Calculated properties

| Formula | Space group | Method | Result |
|---|---|---|---|
| rhombohedral Sb4Te2S | R-3m, no. 166 | DFT-HSE06 | calculated energy gap 0.00 eV |
| rhombohedral Y4AgZnAl2 intermetallic | R-3m, no. 166 | DFT-r2SCAN | d_NN(Y–Zn) 3.10 Å; d_NN(Y–Al) 3.11 Å; d_NN(Y–Ag) 3.14 Å |